Calculated properties

cubic nickel(II) orthosilicate (Ni2SiO4) (Fd-3m, No. 227), O 1s level, reference: IrO2, in space group 136 / r²SCAN / binding energy with respect to the top of the valence band: 529.83 eV / core-electron binding energy shift (ΔCEBE): -0.17 eV / initial-state term of the binding energy shift ΔEB: -2.10 eV / final-state screening contribution to the chemical shift: 1.93 eV